crystal; space group; functional; average volume per atom [A^3/atom]
C26H16Te2; P2/c, no. 13; r²SCAN+D4; 11.5